First-principles data

crystal, space group, method, formation energy [eV per atom]
orthorhombic CuPtFeCrW4, #28, r2SCAN, -0.03
tetragonal Ru2Fe6Ca2Sr2GeSi7, #99, r2SCAN, -0.39
rhombohedral barium chromium telluride BaCr2Te4, #166, r2SCAN, -0.75
rhombohedral titanium niobium manganese germanide Ti4Nb2Mn6Ge, #166, r2SCAN, -0.18
tetragonal Ga6Zn2Rh7Co4Ge, #123, r2SCAN, -0.47
monoclinic lithium titanium vanadium nitride Li2Ti2VN5, #8, r2SCAN, -1.33
Mg2MnRuN4, P-1, r2SCAN, -0.57
triclinic Mg4In2O8, #1, r2SCAN, -2.24
monoclinic La6O10, #14, r2SCAN, -3.46
orthorhombic francium tungsten chloride FrWCl7, #19, r2SCAN, -1.22
Ba2WPN5, Pnma, r2SCAN, -1.02
NiAu4S3, P63/mmc, r2SCAN+rVV10, 0.02
YGeO3, P21/c, r2SCAN, -2.64
tetragonal CTeO5, #129, r2SCAN+rVV10, -0.84
Y2CoVN4, P21/c, r2SCAN, -1.31
orthorhombic chromium titanium oxide CrTiO4, #65, r2SCANh, -2.68
orthorhombic zirconium tungsten nitride ZrWN2, #62, r2SCAN, -1.19
orthorhombic lanthanum platinum selenide La2PtSe, #63, r2SCAN, -1.71
SrMn2As2, I4/mmm, r2SCANh, -0.97
orthorhombic nickel oxide Ni7O8, #65, r2SCAN+U, -1.14
rhombohedral indium titanium nitride InTi4N3, #166, r2SCAN, -1.57
monoclinic Zn3GeO5, #4, r2SCAN, -1.69
orthorhombic Ru3Au5 intermetallic, #65, r2SCAN, 0.40
triclinic Bi2CaSiO6, #2, r2SCAN, -2.27